First-principles data

MgLi<sub>2</sub>SnS<sub>4</sub> [No. 121] | DFT (r2SCAN) | bulk modulus: 42 GPa
Sr<sub>6</sub>CTeCl<sub>6</sub> [No. 123] | SevenNet-0 (machine-learned potential) | bulk modulus: 37 GPa
Ba<sub>2</sub>GaAgO<sub>4</sub> [No. 123], on the lattice of Ba2ScAgO4 | SevenNet-0 (machine-learned potential) | bulk modulus: 63 GPa
Na<sub>4</sub>Ba<sub>2</sub>SrCaBi<sub>4</sub> [No. 12] | SevenNet-0 (machine-learned potential) | bulk modulus: 22 GPa
Ca2BiI [P4/mmm] | DFT (r2SCAN) | bulk modulus: 32 GPa
ZrCrAs [No. 62], on the lattice of ZrCrP | DFT (r2SCAN) | bulk modulus: 192 GPa
lead telluride [No. 194], started as NiAs type | PET-MAD-S 1.6 (machine-learned potential) | bulk modulus: 39 GPa; vs observed: PbTe (Fm-3m): bulk modulus = 39.8 GPa
KAuSe<sub>2</sub>O<sub>8</sub> [No. 2] | DFT-PBEsol | bulk modulus: 11 GPa
TiCrMn<sub>2</sub>Rh<sub>12</sub> [No. 139] | PET-OMat-S (machine-learned potential) | bulk modulus: 162 GPa
ScLiIn<sub>2</sub> [No. 123] | MACE-MPA-0 (machine-learned potential) (remark: doubtful: it relaxed to a cell whose proportions differ from the given one's by over 8%) | bulk modulus: 47 GPa
Au<sub>2</sub>Se [No. 164] | DFT-PBEsol | bulk modulus: 117 GPa
inverse Heusler Fe2CoSi [F-43m] | MACE-MPA-0 (machine-learned potential) | bulk modulus: 218 GPa